Task: estimate the MACE-MPA-0 (machine-learned potential) result for SrAuSb in P-6m2 (-1.6% uniaxial deformation along [11-20]).
Answer: strain energy per atom 1.896 meV/atom and stress along the uniaxial loading direction (positive for tension) -1.321 GPa

Q: What does LAK give for CdO (cadmium oxide) in Fm-3m ((001) in-plane biaxial strain of +1.6%)?
A: The strain energy per atom is 3.422 meV/atom and the average in-plane normal stress (+ tensile, − compressive) is 2.721 GPa.